GGA-PBEsol gives Cd2SeTe (P-4m2) (-2.4% biaxial strain in the (001) plane, other dimensions held) a mean distance to the closest neighbouring atom of 2.651 Å, a shortest bond length from Se to its first coordination sphere of 2.619 Å and a longest Se bond length in the first coordination shell of 2.619 Å. r²SCAN predicts that Zn2As2O7 (C2/m) (+1% biaxial strain in the (010) plane) has a computed energy gap of 2.63 eV. GGA-PBEsol gives a 2D slab of CdMnCl4 (+2% uniaxial strain in its plane, at right angles to a shortest lattice vector, other dimensions held) a mean distance to the closest neighbouring atom of 2.546 Å, an out-of-plane distance between the outermost atoms of 2.803 Å, a shortest bond length from Cd to its first coordination sphere of 2.608 Å and a longest Cd bond length in the first coordination shell of 2.652 Å. LAK predicts that Ca2ZrTiO6 (Fm-3m) has an atomic volume of 12.9 A^3/atom.